Calculated properties

| formula | space group | functional | calculated min. direct gap [eV] |
|---|---|---|---|
| ZnCoP2O7 | C2 | r2SCAN+U | 3.82 |